When the band of the bend of OH bonded to two Al (the 3rd highest in wavenumber of 4 such; 4 modes per cell) at the reacting site after the step O-H* + O-MoF5* → (O)2MoF4* + HF (earlier: MoF6 binds at O-H and loses F as HF) on surface-hydroxylated α-Al2O3(0001) with bridge-bonded OH at an areal density of 15.3 nm⁻² (1.4 nm² cell) is calculated with r²SCAN+rVV10 (remark: the product may have lower forms), the relative contribution of the named vibration to the band is 72 %. When a freestanding ZrO2 membrane with (-111) faces and 5 cation layers, derived from the monoclinic P21/c polymorph (with 1 × (O replaced by 2 F) on each face per 44 Å² cell) is calculated with r²SCAN+rVV10 (remark: not checked against measurements), the surface energy σ (mean of both faces, relative to the crystal and free HF and H2O at 0 K) is 0.45 J/m2, the relative energy ΔE with the bulk m-phase (P21/c) and isolated HF and H2O at 0 K as reference states is 123.5 meV per cation, the E(products) − E(reactants) per O replaced by 2 F when the clean slab reacts with HF and liberates H2O is -2.539 eV, the absolute electrostatic potential energy difference between the vacuum regions on either side of the slab is 0.00 eV and the IP − IP_bare (each from the bulk valence band edge and averaged over both faces) is 0.18 eV. We ran transition-state theory on HSE06-D3(BJ)//r²SCAN+rVV10 on the reaction Ge2H6(g) → Ge2H5* + H* (dissociative adsorption) at the two atoms of one dimer (bare Si and bare Si) on clean Si(001)-2×1 (2.36 nm² cell) (remark: r2SCAN+rVV10 missed its lab check on barriers) and found that its log10(rate/s⁻¹) per free site from the gas at 1 Torr, 600 °C is 4.1, its log10(rate/s⁻¹) per free site from the gas at 1 Torr, 800 °C is 3.6, its log10(rate/s⁻¹) per free site from the gas at 1 Torr, 1000 °C is 3.3, its log10 k (s⁻¹) for barrier crossing from the adsorbed state, 400 °C is 9.6, its log10 k (s⁻¹) for barrier crossing from the adsorbed state, 600 °C is 10.1 and its log10 k (s⁻¹) for barrier crossing from the adsorbed state, 800 °C is 10.5. When O/c-TaN(100) (cubic phase) with 10.4 O atoms nm⁻² adsorbed on the originally clean surface (0.77 nm² cell) is calculated with rev-vdW-DF2//r²SCAN+rVV10 (remark: a rebuilt layer, which a real surface needn't reach; r2SCAN+rVV10's magnetism here may be an artefact; the slab may be too thin; the starting surface has a lower form), the work function Φ is 5.30 eV and the work function change relative to the unmodified surface is 1.79 eV. When a full inhibitor layer of hexafluoroacetylacetone (enol) (bound by Hhfac → C5HO2F6* + ½ H2) on clean molybdenum (110) surface (1.54 nm² cell, 2.6 molecules per nm²) is calculated with optB88-vdW//r²SCAN+rVV10 (remark: r2SCAN+rVV10 missed its lab check on layers' densities and losses), the mean reaction energy per molecule is -3.53 eV and the reaction energy for refilling the vacancy left by the most weakly bound molecule is -2.81 eV. We ran RPBE on the Pt_{Nb}-V_{Nb} associate in bcc niobium metal (in the lowest form on its migration path) (remark: the same calculation in PBEsol missed its lab check) and found that its lowest principal elastic dipole moment (positive sign: defect expands the lattice) is -12.6 eV, its intermediate principal elastic dipole component (sign convention: positive = expansive) is -12.6 eV and its maximum eigenvalue of the elastic dipole tensor Pij (positive = expansive) is -10.7 eV. We ran DFT (r2SCAN) on an O atom (bonded to 1 In, 1 Ga and 1 Zn; 3.40 Å from the defect) at an O vacancy holding one H (charge -1; as H on metal; the missing O was bonded to 1 In, 1 Ga and 1 Zn; nearest metals In at 2.2 Å, In at 2.6 Å, Ga at 3.3 Å, Zn at 3.6 Å and Ga at 3.8 Å) in amorphous In-Ga-Zn-O (In:Ga:Zn = 2:1:1) (remark: not checked against measurements; a learned potential made the glass; it may ionize in a larger cell; metals trap two of the electrons, and in HSE06 such forms are almost never as stable as charge +1; includes a lasting rearrangement of the glass; without the cell's charged background, about 0.2 eV higher per unit of positive charge; with the core hole its sign may differ) and found that its initial-state O 1s core-level binding energy shift relative to the O average in the defect-free film is -0.58 eV and its defect-induced initial-state shift in the O 1s binding energy of the same atom is -0.52 eV. When random vacancies on the Nb sublattice of niobium disilicide (P6222) (5.8 per 100 lattice sites, or 17% of the Nb sites) is calculated with DFT (PBEsol), the D_calc is 5.19 g/cc and the (V − V_perfect)/V_perfect at equal number of lattice sites (uncertainty ≥ 0.5 pp) is -1.9 %. When the aqueous cleavage of the Si-H bond of Si(OH)3-H by OH⁻ (3 further explicit waters, etchant at 1 mol/L, associative path) is calculated with ωB97M-V/SMD//B3LYP-D4 (remark: this method missed its lab check), the Gibbs free energy barrier at 25 °C (largest rise from the reactants or any preceding minimum) is 49.8 kJ mol⁻¹, the log10 of the Eyring rate constant per bond (s⁻¹) at 25 °C and 1 M etchant is 4.1 and the log k2 (Eyring, per bond, k2 in M⁻¹ s⁻¹, 25 °C, infinite dilution) is 5.6. We ran hybrid DFT (HSE06) on a missing O atom near the interface of Al2O3 with 4H-SiC(0001) (1.8 Å into the amorphous Al2O3 from interface 2, the C face, (000-1), of 4H-SiC against Al2O3, at a site bonded to 3 Al) (remark: one site in one model; includes a wider rearrangement of the stack; not converged with the cell's size; a lower structure may be missing; this method missed its lab check) and found that its effective correlation energy U (negative for negative-U behavior), charge state +1 is 0.24 eV. When the reaction H2* → 2 H* on Si-terminated tetragonal MoSi2(112) precovered with 14.5 O per nm² (1.24 nm² cell) is calculated with RPBE//rev-vdW-DF2 (remark: the layer has a lower arrangement that the search missed; the surface itself rearranges; may include a further rebuilding of the surface), the ETS − E(gas-phase reactant) is 1.41 eV. When the reaction NH3(g) + CH3* → NH2* + CH4(g) (exchange with a surface group; the molecule's H atom bonds to the surface group's C atom, and the rest of the molecule stays on the surface) at a surface Ga atom on otherwise H-covered Al0.25Ga0.75N(0001) (H on three top atoms in four, a neighbouring Ga bears H, 1.04 nm² cell) is calculated with ωB97M-V//r²SCAN+rVV10 (remark: not checked against measurements; one random arrangement of the alloy), the E_ads of the unreacted molecule (negative = bound) is -2.09 eV, the reaction energy with both reactants and products at infinite separation is -0.73 eV and the energy of the adsorbed products relative to the separated reactants, before desorption is -0.68 eV. When the point defect Ti_{Al} in B3 aluminium phosphide is calculated with DD-RSH-CAM (remark: this method missed its lab check), the max. stable charge state q is 1 e and the lowest stable net charge is -1 e. We ran DFT (r2SCAN) on an O atom (bonded to 1 In, 1 Ga and 2 Zn at 1.88 to 2.39 Å) in amorphous In-Ga-Zn-O (In:Ga:Zn = 1:2:1) (defect-free, quenched sample 2) (remark: such values missed their lab check; a learned potential made the glass; the sign means little, as η is near 1) and found that its ¹⁷O quadrupolar coupling constant C_Q is 2.14 MHz and its quadrupolar asymmetry parameter ηQ is 0.98. We ran CCSD(T)//ωB97X-D3(BJ) on the gas-phase dissociative ionization e⁻ + InH2(NEtMe) → InH2⁺ + NEtMe + 2 e⁻ (remark: not checked against measurements) and found that its thermochemical onset at 0 K is 9.47 eV. We ran PBEsol ΔSCF on r²SCAN+rVV10 geometries on a Cl atom (bonded to 3 Ru of the surface) of the adsorbed product of the step MoCl5 → MoCl4* + Cl* on bare Ru(0001) (coverage 0.99 per nm²) (remark: its lab check passed, but had no case like this; the product may have lower forms) and found that its Cl 2p3/2 core-level binding energy (CLBE, Fermi-level reference, aligned to one measured peak) is 198.90 eV.